First-principles data

Q: What does transition-state theory on RPBE with PBEsol's prefactor give for an individual Ir adatom at the Rh(111) B-step with triangular microfacets (remark: the same calculation in r2SCAN+rVV10 missed its lab check on barriers; the adatom is metastable, as it's lower once it enters or rearranges the surface; the prefactor is assumed, and may be tenfold off; only a scale, as the barrier is under 3 kT)?
A: The push-out rate per path for descending the step at 250 °C is 2e+11 s⁻¹ and the push-out rate per path for descending the step at 400 °C is 3.3e+11 s⁻¹.